First-principles data

Compound & Symmetry & Method & Volume [Å³ per atom] \\
\hline
cubic O₆ReSr₂Tm & Fm3̄m & r2SCAN & 13.8 \\
AgInTeSe & R3m & r²SCAN+rVV10 & 30.8 \\
triclinic Br₄ClPd & P1̄ & r²SCAN+rVV10 & 29.7 \\
monoclinic Br₂CoF₂K₂ & C2/m & r²SCAN+U & 22.7 \\
orthorhombic CsS₃V₂ & Cmcm & r²SCAN+rVV10 & 25.8 \\
Sc2RhPtIn4 & Amm2 & r2SCAN & 20.4 \\
monoclinic Al₃Pt & P2₁/m & r2SCAN & 16.3 \\
orthorhombic CaCoSi₂ & Cmcm & r2SCAN & 16.4 \\
monoclinic Hf₂MnS₆Tl₂ & C2/m & r2SCAN & 24.7 \\
K2NaFeCl6 & Fm-3m & r²SCAN+U+rVV10 & 25.3 \\
monoclinic Ba₂Rh₂Sn & C2/c & r2SCAN & 26.7 \\
monoclinic La₂PdSn₂ & C2/m & r2SCAN & 27.8 \\
YScRh4 & F-43m & r2SCAN & 16.9 \\
Li20Si3P3S23Cl & Pm & r2SCAN & 19.5 \\
Sc4Rh2CuZn & R-3m & r2SCAN & 17.1 \\
tetragonal Al₅Rh & I4/mcm & r2SCAN & 16.4 \\
monoclinic Bi₅SeY₆ & C2/m & r²SCAN+rVV10 & 29.9 \\
tetragonal ErIn₂Ni₉ & P4/mbm & r2SCAN & 13.3 \\
monoclinic Ca₂IO₆Os & C2/m & r2SCAN & 14.8 \\
orthorhombic AgAlGaZr & Pmmm & r2SCAN & 17.6 \\
monoclinic Cl₈Fe₂Fr & C2/m & r²SCAN+U+rVV10 & 30.8 \\
orthorhombic Cu₃RbS₅Y₂ & Cmcm & r2SCAN & 20.6 \\
monoclinic C₁₃H₅F₅O₂ & P2₁ & r²SCAN+rVV10 & 10.4 \\
NaLiFeCl4 & Imma & r²SCAN+U & 22.1 \\